Calculated properties

La2C2O (C2/c) by r2SCAN meta-GGA -> incompressibility 78 GPa
Cd2Zn4S2Te3Se (C2, no. 5) by PET-OMat-S (machine-learned potential) -> incompressibility 53 GPa
In4Ag7AuBi2Sb2 (Cm, no. 8) by PET-OMAD-S (machine-learned potential) -> incompressibility 68 GPa
RbLi2F3 (I4/mmm) by DFT (PBEsol) -> incompressibility 49 GPa